Crystal; Case; Theory; Remark; Isotropic ¹¹B hyperfine coupling constant [MHz]; b(¹¹B) (A∥ = a + 2b) [MHz]
h-boron nitride; N–B complex (NB–BN), at the measured lattice, charge -1, spin 1/2, about C1 symmetry, nucleus: B with 3 N at 1.44 to 1.48 Å, 4.03 Å from the atom with the most spin; r2SCAN on HSE06 geometries; "this charge is never the stable one; in a test radical the isotropic part was over 25% off the all-electron value"; 9.21; 3.84